Computed values

crystal & system & method & remark & defect level (0/-1) measured from the valence band edge of monoclinic HfO2 [eV] \\
\hline
interstitial H near the interface of monoclinic HfO2(001) on amorphous SiO2 & 0.9 Å into the amorphous SiO2 from interface 1, bonded to 1 O at charge +1, bonded to 1 Si at charge -1 & TASK & one site in one model; a metastable level in HSE06; the H stays a proton, with its electrons on the stack's own atoms; the same calculation in HSE06 missed its lab check & 2.17 \\